First-principles data

compound; symmetry; theory; remark; energy of mixing from CoGe and IrGe in the P213 structure [meV/atom]
CoIr7Ge8; R3; HSE; doubtful: it includes the strain energy of another functional's geometry; 11.02